Calculated properties

## Nb2WMo4 in Fmm2
r2SCAN meta-GGA results
DOS near E<sub>F</sub> (about ±0.4 eV): 0.546 states/eV per atom

## Sr<sub>2</sub>CuGa in R3m, (11-20) surface plane, t<sub>film</sub> = 4.3 Å
HSE06 hybrid DFT results
calculated bandgap: 0.00 eV

## CaAuCuGe2 in I-4m2, neutral Au vacancy, 25-atom cell
r2SCAN meta-GGA results
DOS near E<sub>F</sub> (about ±0.4 eV): 0.360 states/eV per atom

## RuCo<sub>2</sub>Ni in R3m
PET-OMat-S (machine-learned potential) results
remark: without LO-TO splitting
highest phonon wavenumber at q = 0 (without LO–TO splitting): 260 cm-1

## Cu3AgSi2S2Se4 in P1
MS0 results
remark: doubtful: it includes the strain energy of another functional's geometry
ΔE<sub>mix</sub> vs. Cmc21 Cu<sub>2</sub>SiSSe<sub>2</sub> and Cmc21 Ag<sub>2</sub>SiSSe<sub>2</sub>: 8.016 meV atom⁻¹

## Mn2AuN in R-3m, (11-20) surface plane, t_film = 5.7 Å
DFT (PBEsol) results
surface energy σ: 1.87 J/m2

## Ni<sub>3</sub>Te<sub>2</sub>Se<sub>4</sub> in C2/m
HSEsol results
calculated bandgap: 0.00 eV

## Ru<sub>7</sub>Co in P-6m2, (11-20) surface plane, t<sub>film</sub> = 5.4 Å
DFT (PBEsol) results
mean NN distance: 2.485 Å
film thickness measured between the outermost atomic centers: 3.812 Å
shortest interatomic distance: 2.367 Å